First-principles data

crystal  space group  system  functional  remark  result
GeSiO<sub>4</sub>  #65  neutral oxygen vacancy defect (VO) (next to 1 Ge and 2 Si), biaxially strained by +2% in the (001) plane (tetragonal {001}), cell of 24 atoms, relative to the elemental phases  PBEsol+D3  doubtful: it includes the strain energy of another functional's geometry  defect formation energy 4.7 eV
SnGeO<sub>4</sub>(010) surface  #18  7.7 Å slab  HSE06@PBE  -  electron affinity 5.9 eV